Simulation summary

Calculations on a (001) film of HfC (about 14 Å thick, with Nb for the outermost Hf) with PBE yield a calculated band gap of 0.00 eV.
Calculations on a manganese atom occupying a cobalt lattice site (Mn_Co) in costibite cobalt antimony sulfide [No. 31] (1 out of 8) with PBE yield a density of states within about 0.4 eV of the Fermi level of 0.319 states/eV per atom, a spin polarisation near the Fermi level of -18.66 %, a net spin moment of the cell of 1.291 μB and a largest spin moment on one atom of 1.454 μB.
With PET-OMat-S (machine-learned potential), we obtain for Ru2GeSi [P21] a volume of 14.0 Å³ per atom.
With r2SCAN, we obtain for Ti2TaPd3SiGe2 [No. 6] a density of states within about 0.4 eV of the Fermi level of 0.524 states/eV per atom and an energy of mixing from Ti2TaPd3Ge3 and Ti2TaPd3Si3 in the Amm2 structure of -0.944 meV/atom.
Calculations on a neutral vacancy on the bismuth sublattice (V_Bi) in alpha-NaFeO2-type potassium bismuth sulfide (28-site supercell) with LAK yield a net spin moment of the cell of 3 μB and a largest spin moment on one atom of 0.147 μB.
Calculations on SnPtSe4 [No. 74] with HSE06 yield a calculated widest gap near the Fermi level of 1.049 eV and a calculated gap between filled and empty levels of 1.049 eV.
With r2SCAN, we obtain for a neutral In-on-Ga antisite (site 2 of 2) in In2GaP3 [P3m1] (36-atom cell) a mean outward shift of the defect site's first shell of neighbours of 0.137 Å and a largest shift of a host atom of 0.141 Å.
With PBEsol, we obtain for the (0001) surface of CrSn2 [P6422] (12.4 Å film) a work function of 4.19 eV.
With PBE, we obtain for a silicon atom occupying an arsenic lattice site (Si_As) in Mg6As2BiSb [No. 42] (1 out of 10) a substitution energy of 1.68 eV.
With r2SCAN+rVV10, we obtain for an oxygen atom occupying a nitrogen lattice site (O_N) in ScHfCN [No. 160] (x_O = 25%) a density of states within about 0.4 eV of the Fermi level of 0.106 states/eV per atom.
Calculations on the (100) surface of Sr4Bi2O [I4/mmm] (10.1 Å film) with PBEsol yield an ionization potential of 2.24 eV.
Calculations on SnGeSi4(11-20) [No. 156] (H-terminated 8.1 Å slab) with r2SCAN yield an ionization potential of 4.79 eV.
With r2SCAN, we obtain for B4 magnesium selenide(11-20) (10.5 Å thick film) a calculated smallest direct gap of 3.497 eV. As measured, bulk MgSe (zinc blende, F-43m) has a band gap of 4.05 eV (300 K).
With PBEsol, we obtain for a neutral vacancy on the magnesium sublattice (V_Mg) in periclase (magnesia) (32-site supercell) (remark: doubtful: the moment doesn't fit the electron count, so bands are partly filled on this k-mesh) a net spin moment of the cell of 1.755 μB and a largest spin moment on one atom of 0.137 μB.
Calculations on the (0001) surface of hcp Co [P63/mmc] (6.0 Å film) with PBE yield a density of states within about 0.2 eV of the Fermi level of 1.195 states/eV per atom, a spin polarisation near the Fermi level of -74.75 % and a largest spin moment on one atom of 1.759 μB.
With PBEsol, we obtain for neutral interstitial tin (Sn_i) in stannite-type copper cadmium tin selenide (32-site supercell) a largest shift of a host atom of 1.834 Å.
Calculations on a boron atom occupying a silicon lattice site (B_Si) (site 2 of 2) in VSiC2 [No. 156] (1 out of 8) with r2SCAN+SOC (remark: doubtful: it includes the strain energy of another functional's geometry) yield a substitution energy of 1.90 eV.
With PBE, we obtain for B2 nickel monoaluminide(110) (10.2 Å thick film) a surface energy of 1.58 J/m².
Calculations on In3PSb2(010) [No. 44] (6.7 Å thick film) with HSE03 yield an electron affinity of 4.36 eV.
With AM05, we obtain for a neutral tantalum-on-aluminum antisite (Ta_Al) (next to 8 Al, 2 Nb and 2 Ta) in ordered Ta0.5Nb0.5Al3 [No. 12] (24-atom simulation cell, with respect to the elemental phases) (remark: doubtful: it includes the strain energy of another functional's geometry) a formation energy of 1.27 eV.
With PBE+D3(BJ), we obtain for TaWSe4 [P-6m2] a density of states within about 0.4 eV of the Fermi level of 0.369 states/eV per atom.
With MACE-MPA-0+D3(BJ) (machine-learned potential), we obtain for ordered In0.5Al0.125Ga0.375P0.75As0.25 [No. 6] an energy of mixing from In2Ga2P3As and In2Al2P3As in the R3m structure of -0.936 meV/atom.
With r2SCAN, we obtain for a neutral vacancy on the boron sublattice (V_B) in orthorhombic osmium diboride (24-site supercell) a density of states within about 0.4 eV of the Fermi level of 0.174 states/eV per atom.
Calculations on ordered In0.5Ga0.5Sb [No. 156] with MACE-MPA-0 (machine-learned potential) yield a volume of 32.9 Å³ per atom.